Calculated properties

At the ωB97M-V//ωB97X-D3(BJ) level, gaseous TaCl4(OCH2CF3) (name: tetrachloro(2,2,2-trifluoroethoxo)tantalum) shows a Cl 3p share of the orbital emptied by vertical ionization of 99 % and a root-mean-square radius of the orbital emptied by vertical ionization of 2.0 Å.
According to ωB97M-V//ωB97X-D3(BJ), gaseous SeCl4 (name: selenium tetrachloride) has a Cl 3p share of the orbital emptied by vertical ionization of 84 %, a Se 4s share of the orbital emptied by vertical ionization of 8 %, a Se 4p share of the orbital emptied by vertical ionization of 7 % and a root-mean-square radius of the orbital emptied by vertical ionization of 2.4 Å.
At the ωB97M-V//ωB97X-D3(BJ) level, gaseous PHCl2 (name: dichlorophosphine) shows a Cl 3p share of the orbital emptied by vertical ionization of 44 %, a P 3p share of the orbital emptied by vertical ionization of 35 %, a P 3s share of the orbital emptied by vertical ionization of 13 %, a H 1s share of the orbital emptied by vertical ionization of 7 % and a root-mean-square radius of the orbital emptied by vertical ionization of 1.8 Å.
According to ωB97M-V//ωB97X-D3(BJ), gaseous AlHCl2 (name: dichlorohydridoaluminium) has a Cl 3p share of the orbital emptied by vertical ionization of 66 %, a H 1s share of the orbital emptied by vertical ionization of 29 % and a root-mean-square radius of the orbital emptied by vertical ionization of 2.1 Å.
At the ωB97M-V//ωB97X-D3(BJ) level, gaseous SnH3Cl (name: chlorotrihydridotin) shows a Cl 3p share of the orbital emptied by vertical ionization of 74 %, a H 1s share of the orbital emptied by vertical ionization of 21 % and a root-mean-square radius of the orbital emptied by vertical ionization of 1.8 Å.
At the ωB97M-V//ωB97X-D3(BJ) level, gaseous POCl2 (name: dichlorooxophosphorus) shows a Cl 3p share of the orbital emptied by vertical ionization of 31 %, a P 3p share of the orbital emptied by vertical ionization of 23 %, a O 2p share of the orbital emptied by vertical ionization of 23 %, a P 3s share of the orbital emptied by vertical ionization of 19 %, a share of the orbital emptied by vertical ionization that lies outside the free atoms' occupied shells of 5 % and a root-mean-square radius of the orbital emptied by vertical ionization of 1.8 Å.
At the ωB97M-V//ωB97X-D3(BJ) level, gaseous MoCl5(NH2) (name: amidopentachloromolybdenum) shows a Cl 3p share of the orbital emptied by vertical ionization of 99 % and a root-mean-square radius of the orbital emptied by vertical ionization of 2.1 Å.
According to ωB97M-V//ωB97X-D3(BJ), gaseous CuCl(OH2) (name: aquachlorocopper) has a Cl 3p share of the orbital emptied by vertical ionization of 56 %, a Cu 3d share of the orbital emptied by vertical ionization of 42 % and a root-mean-square radius of the orbital emptied by vertical ionization of 1.5 Å.
At the ωB97M-V//ωB97X-D3(BJ) level, gaseous NFCl2 (name: dichlorofluoroamine) shows a Cl 3p share of the orbital emptied by vertical ionization of 49 %, a N 2p share of the orbital emptied by vertical ionization of 32 %, a N 2s share of the orbital emptied by vertical ionization of 9 %, a F 2p share of the orbital emptied by vertical ionization of 9 % and a root-mean-square radius of the orbital emptied by vertical ionization of 1.6 Å.
According to ωB97M-V//ωB97X-D3(BJ), gaseous ZnCl2(NCMe) (name: (acetonitrile)dichlorozinc) has a Cl 3p share of the orbital emptied by vertical ionization of 97 % and a root-mean-square radius of the orbital emptied by vertical ionization of 2.3 Å.
At the ωB97M-V//ωB97X-D3(BJ) level, gaseous IrOCl4 (name: tetrachlorooxoiridium) (remark: spin-contaminated; lacks the spin-orbit correction) shows a Cl 3p share of the orbital emptied by vertical ionization of 56 %, a Ir 5d share of the orbital emptied by vertical ionization of 31 %, a O 2p share of the orbital emptied by vertical ionization of 12 % and a root-mean-square radius of the orbital emptied by vertical ionization of 2.1 Å.
According to ωB97M-V//ωB97X-D3(BJ), gaseous SF4Cl (name: chlorotetrafluorosulfur) has a Cl 3p share of the orbital emptied by vertical ionization of 34 %, a F 2p share of the orbital emptied by vertical ionization of 27 %, a S 3s share of the orbital emptied by vertical ionization of 18 %, a S 3p share of the orbital emptied by vertical ionization of 17 % and a root-mean-square radius of the orbital emptied by vertical ionization of 1.7 Å.
At the ωB97M-V//ωB97X-D3(BJ) level, gaseous SbF2Cl (name: chlorodifluoroantimony) shows a Cl 3p share of the orbital emptied by vertical ionization of 38 %, a Sb 5s share of the orbital emptied by vertical ionization of 23 %, a Sb 5p share of the orbital emptied by vertical ionization of 19 %, a F 2p share of the orbital emptied by vertical ionization of 18 % and a root-mean-square radius of the orbital emptied by vertical ionization of 1.9 Å.
According to ωB97M-V//ωB97X-D3(BJ), gaseous PF2Cl (name: chlorodifluorophosphine) has a Cl 3p share of the orbital emptied by vertical ionization of 32 %, a P 3p share of the orbital emptied by vertical ionization of 26 %, a P 3s share of the orbital emptied by vertical ionization of 24 %, a F 2p share of the orbital emptied by vertical ionization of 16 % and a root-mean-square radius of the orbital emptied by vertical ionization of 1.7 Å.